{"formula": "ordered Ga₀.₅InAl₀.₅O₃", "sg": "R3, No. 146", "xc": "SevenNet-l3i5 (machine-learned potential)", "VRH shear modulus G [GPa]": 77.21, "E_VRH [GPa]": 202.7, "C11 [GPa]": 311.7, "C12 [GPa]": 144.1, "C13 [GPa]": 109.5, "C33 [GPa]": 280.5}
{"formula": "wurtzite ZnSe", "sg": "P6₃mc, No. 186", "xc": "MACE-MPA-0 (machine-learned potential)", "VRH shear modulus G [GPa]": 25.91, "E_VRH [GPa]": 67.78, "C11 [GPa]": 95.74, "C12 [GPa]": 46.48, "C13 [GPa]": 33.33, "C33 [GPa]": 111.5, "measured": "ZnSe (F-43m): shear modulus 28.5 GPa (polycrystal), Young's modulus 71 GPa (polycrystal)"}